DFT results

We ran HSE06 hybrid DFT on Rh2Cu7 [P-31m] and found that its formation energy is -0.02 eV/atom.
When ordered Al0.5Ga0.5Te [No. 8] is calculated with r2SCAN+D3(BJ), the mean atomic volume is 30.9 Å³/atom.
We ran r2SCAN meta-GGA on Cd3SbBr3 [No. 221] and found that its a is 5.843 Å, its density is 5.815 g/cm^3 and its average nearest-neighbor distance ⟨dNN⟩ is 2.922 Å.
When titanium ditelluride [No. 186] is calculated with MACE-MPA-0 (machine-learned potential) (remark: doubtful: it includes the strain energy of another functional's geometry), the formation energy is -0.72 eV/atom. Measurements on TiTe2 (P-3m1) find a formation enthalpy of -50.9 kcal/mol.
We ran PBEsol+DMFT on Ni2In-type MnFeGe and found that its largest lasting magnetic moment of any d shell in the paramagnetic regime is 3.180 μB and its largest unscreened (instantaneous) d-shell local moment is 3.413 μB.
When CrMn2Pt [No. 225] is calculated with DFT (PBEsol) (remark: doubtful), the magnetization M is 1.39 Bohr magnetons per atom.
We ran DFT (PBEsol) on MgZn2O3 [No. 164] (biaxially strained by +1.6% in the (0001) plane) and found that its mean atomic volume is 9.8 Å³/atom.
We ran optB88-vdW on SrTlO6I [No. 149] and found that its CBM effective mass is 0.40 m₀.
When SnPt3Te8 [No. 12] is calculated with r2SCAN+D3(BJ), the mean atomic volume is 26.3 Å³/atom.
When yttrium disilicide [No. 12] is calculated with r2SCAN meta-GGA, the formation energy is -0.60 eV/atom.
We ran DFT-LDA on Ti2AlN MAX phase and found that its electronic DOS in a window of about ±0.2 eV centered on the Fermi energy is 0.470 states/eV per atom.
We ran r2SCAN meta-GGA on In3Al4As6Sb [No. 44] and found that its calculated smallest valence-to-conduction band gap at the same k-point is 0.772 eV.
When Y2Hf3N4 [No. 164] is calculated with PET-OMat-S (machine-learned potential), the lowest zone-center optical phonon frequency (negative if imaginary) is 62.03 cm-1.
We ran MS0 on LuMn2Sn2 [No. 139] (remark: not the ground state) and found that its magnetization M is 0.00 Bohr magnetons per atom.
We ran r2SCAN meta-GGA on SrSb4 [No. 14] and found that its lowest zone-center optical phonon frequency (negative if imaginary) is 25.68 cm-1.
We ran DFT (PBEsol) on MgLi2SiS4 [No. 121] and found that its static dielectric constant ε0 is 6.8.
When Pt2CuAl4 [No. 139] (at the lattice parameters of Co2CuAl4) is calculated with HSE06 hybrid DFT, the electronic DOS in a window of about ±0.2 eV centered on the Fermi energy is 0.239 states/eV per atom.
We ran DFT (PBEsol) on zirconium monotelluride [No. 194] (at the lattice parameters of TiTe) and found that its calculated energy band gap is 0.00 eV.
When WCr2PtC [No. 123] ((001) biaxial strain, ε∥ = +1%, ε⊥ = 0) is calculated with HSE06 hybrid DFT, the calculated energy band gap is 0.00 eV.
We ran r2SCAN meta-GGA on HfMn2P2 [No. 139] and found that its formation energy is -0.69 eV/atom.
We ran HSE06 hybrid DFT on Sr2LuBiO6 [No. 12] and found that its calculated energy band gap is 3.70 eV.
We ran DFT (PBEsol) on Mn2Co5Pt [No. 99] (biaxially strained by +1% in the (110) plane) and found that its magnetization M is 1.91 Bohr magnetons per atom.
When HfV2N3 [No. 11] is calculated with HSE06 hybrid DFT, the calculated energy band gap is 0.00 eV.
When TlGaSTe [No. 156] is calculated with r2SCAN+D3(BJ), the mean atomic volume is 28.9 Å³/atom.
We ran MACE-MPA-0 (machine-learned potential) on CdHgZn3Te5 [R3m] and found that its bulk modulus B0 is 40 GPa.
We ran HISS on Ti9O17 [P-1] (+1% biaxial strain in the (010) plane) and found that its electronic DOS in a window of about ±0.4 eV centered on the Fermi energy is 0.288 states/eV per atom.
We ran r2SCAN meta-GGA on sulfur dioxide [No. 41] (under 2 GPa) and found that its CBM effective mass is 2.15 m₀.
When BeZn4S3Se2 [No. 119] is calculated with DFT (PBEsol), the elastic constant C13 is 58.50 GPa, the elastic constant C33 is 107.3 GPa, the elastic constant C44 is 49.01 GPa, the Poisson's ratio νH in the Hill approximation is 0.288, the speed of sound (longitudinal, polycrystalline) is 5.204 km s⁻¹ and the transverse wave speed cT in a polycrystalline solid is 2.841 km s⁻¹.
We ran r2SCAN meta-GGA on CaLaGaSi [Amm2] and found that its bulk modulus B0 is 56 GPa.
When Hg2Al3 [P-3m1] is calculated with sX-LDA, the calculated energy band gap is 0.00 eV.
When Pd6PbSb [No. 8] is calculated with r2SCAN meta-GGA, the mean atomic volume is 16.6 Å³/atom.
When tungsten mononitride [No. 194] is calculated with rSCAN, the electronic DOS in a window of about ±0.2 eV centered on the Fermi energy is 0.489 states/eV per atom.